Calculated properties

Compound; Symmetry; Case; Method; Result
VPt3Zn2; P4/mmm; -; r2SCAN+SOC; formation enthalpy -0.6 eV per atom
GaSBr; Pmn21; sheet, 2 layers; HSE06+D3; computed bandgap 3.5 eV